First-principles data

ErAgSi (P-62m), (10-10) surface, 6.0 Å thick / PBEsol / surface formation energy: 1.55 J m⁻²
LaScPd2Ga2 (P-3m1), (10-10) surface, 3.8 Å thick / vdW-DF (remark: doubtful: it includes the strain energy of another functional's geometry) / surface formation energy: 1.24 J m⁻²
Zr2MoRh (Fm-3m), (110) surface, 6.9 Å thick / r2SCAN / surface formation energy: 2.23 J m⁻²
CuGe2As3 (Imm2), (100) surface, 4.0 Å thick / LDA / surface formation energy: 0.70 J m⁻²
Sc2HfIr3 (P4/mmm), (110) surface, 6.6 Å thick / vdW-DF3-opt2 (remark: doubtful: it includes the strain energy of another functional's geometry) / surface formation energy: 2.10 J m⁻²
Y3Au4Ga2 (C2/m), (010) surface, 9.0 Å thick / MACE-MPA-0 (machine-learned potential) / surface formation energy: 1.06 J m⁻²
Zr4TiC5 (I4/mmm), (110) surface, 9.2 Å thick / PET-OMat-S (machine-learned potential) / surface formation energy: 1.50 J m⁻²
Ca2MgO3 (Immm), (001) surface, 9.8 Å film / rMS-RPBEl (remark: doubtful: it includes the strain energy of another functional's geometry) / surface formation energy: 1.31 J m⁻²
Ba2N2F (C2/c), (010) surface, 8.2 Å film / BLYP (remark: doubtful: it includes the strain energy of another functional's geometry) / surface formation energy: 0.53 J m⁻²
Ca4La2As3O2 (I4/mmm), (101) surface, 4.4 Å thick / HSE06 (remark: doubtful: it includes the strain energy of another functional's geometry) / surface formation energy: 0.74 J m⁻²
LaOH (F-43m), (110) surface, 9.9 Å thick / HSE06 / surface formation energy: 0.75 J m⁻²
Pb4Cd2S3Se3 (C2/m), (010) surface, 6.2 Å thick / MS1 (remark: doubtful: it includes the strain energy of another functional's geometry) / surface formation energy: 0.50 J m⁻²